First-principles data

* the reaction CF3* → CF2* + F* on Rh(100): RPBE//rev-vdW-DF2 (remark: not checked against measurements) reaction energy (each species adsorbed separately) -0.39 eV
* α-cristobalite SiO2(101) surface with 4.9 single silanol groups per nm², band of the Hf-O stretch of OH bonded to Hf (mixed with the bend of OH bonded to Hf; the 3rd highest in wavenumber of 3 such; 2 modes per cell) at the reacting site before the step Hf-O-H* + GaMe3 → Hf-O-GaMe2* + CH4 (earlier: HfCl4 binds at O-H and loses Cl as HCl, then H2O replaces the grafted group's Cl with OH, releasing HCl (three times)), 1.6 nm² cell: DFT-PBEsol (remark: not checked against measurements; rough, from few k-points) infrared intensity (per cell, summed over both in-plane directions) 410 km/mol